crystal & case & theory & remark & stable charge state at the a-Al$_{2}$O$_{3}$ VBM [e] & equilibrium defect charge in the n-type limit, E$_{F}$ = E$_{C}$ of amorphous Al$_{2}$O$_{3}$ [e] \\
\hline
an O vacancy near the interface of amorphous Al2O3 on amorphous SiO2 & 5.4 Å into the amorphous Al2O3 from interface 2, at a site bonded to 2 Al & HISS & one site in one model; shallow levels aren't counted; a nearby site is lower; a lower state of another sort isn't counted; includes a wider rearrangement of the stack; a lower structure may be missing & 2 & 0.00 \\